Calculated properties

r2SCAN+U gives PuGaF6 in #225 a number of electrons in occupied 5f states per Pu atom of 5.2, a VBM-referenced center of mass of the occupied Pu 5f partial DOS of -0.41 eV, a number of electrons in occupied 2p states per F atom of 5.5 and a VBM-referenced center of mass of the occupied F 2p partial DOS of -5.24 eV.
r²SCAN gives TiFeSb in F-43m a number of electrons in occupied 5p states per Sb atom of 3.9 and an antimony 5p band centre (filled states only, Fermi level at zero) of -3.79 eV.
r²SCAN predicts that Fe2SbTe3 in #6 has a number of electrons in occupied 5s states per Te atom of 1.8, a tellurium 5s band centre (filled states only, Fermi level at zero) of -12.19 eV, a number of electrons in occupied 5p states per Te atom of 4.2 and a tellurium 5p band centre (filled states only, Fermi level at zero) of -4.03 eV.
r²SCAN gives UAg2Na2S4 in #12 a number of electrons in occupied 4d states per Ag atom of 9.8, a VBM-referenced center of mass of the occupied Ag 4d partial DOS of -4.52 eV, a number of electrons in occupied 6d states per U atom of 2.4, a number of electrons in occupied 5f states per U atom of 2.9, a VBM-referenced center of mass of the occupied U 5f partial DOS of -1.00 eV and a number of electrons in occupied 3p states per S atom of 4.8.
r2SCAN+rVV10 gives Pu3MnNa4Se8 in #166 a number of electrons in occupied 3d states per Mn atom of 5.3, a manganese 3d band centre (filled states only, Fermi level at zero) of -3.23 eV, a number of electrons in occupied 6d states per Pu atom of 2.2, a number of electrons in occupied 5f states per Pu atom of 5.2, a plutonium 5f band centre (filled states only, Fermi level at zero) of -1.27 eV and a number of electrons in occupied 4p states per Se atom of 4.7.
r2SCAN+rVV10 gives PtK2TeSe in #44 a number of electrons in occupied 3p states per K atom of 6.0, a VBM-referenced center of mass of the occupied K 3p partial DOS of -14.18 eV, a number of electrons in occupied 5d states per Pt atom of 9.0, a VBM-referenced center of mass of the occupied Pt 5d partial DOS of -2.47 eV, a number of electrons in occupied 5s states per Te atom of 1.8 and a VBM-referenced center of mass of the occupied Te 5s partial DOS of -10.99 eV.
r²SCAN predicts that ordered Ba1.5Sr3.5In2 in #12 has a number of electrons in occupied 5p states per Ba atom of 6.0, a barium 5p band centre (filled states only, Fermi level at zero) of -14.48 eV, a number of electrons in occupied 5s states per In atom of 1.7, an indium 5s band centre (filled states only, Fermi level at zero) of -4.89 eV, a number of electrons in occupied 5p states per In atom of 3.6 and an indium 5p band centre (filled states only, Fermi level at zero) of -0.73 eV.
r2SCAN+U gives PbAcCu2F8 in I-4 a number of electrons in occupied 6s states per Pb atom of 1.9, a lead 6s band centre (filled states only, Fermi level at zero) of -6.51 eV, a number of electrons in occupied 6p states per Pb atom of 0.6, a lead 6p band centre (filled states only, Fermi level at zero) of -5.92 eV, a number of electrons in occupied 3d states per Cu atom of 9.5 and a copper 3d band centre (filled states only, Fermi level at zero) of -2.84 eV.
r²SCAN predicts that Co2La2Cl in #187 has a number of electrons in occupied 5d states per La atom of 2.2, a lanthanum 5d band centre (filled states only, Fermi level at zero) of -2.20 eV, a number of electrons in occupied 4f states per La atom of 0.2, a lanthanum 4f band centre (filled states only, Fermi level at zero) of -2.02 eV, a number of electrons in occupied 3d states per Co atom of 7.7 and a cobalt 3d band centre (filled states only, Fermi level at zero) of -2.62 eV.
r²SCAN gives GaMn4V5 in #123 a number of electrons in occupied 4p states per Ga atom of 2.6 and a gallium 4p band centre (filled states only, Fermi level at zero) of -3.31 eV.
r2SCAN+rVV10 predicts that YbRbBr3 in #62 has a number of electrons in occupied 4p states per Br atom of 5.5 and a VBM-referenced center of mass of the occupied Br 4p partial DOS of -5.25 eV.
r²SCAN gives V2SnSrO8 in #164 a number of electrons in occupied 2p states per O atom of 4.9 and a VBM-referenced center of mass of the occupied O 2p partial DOS of -1.96 eV.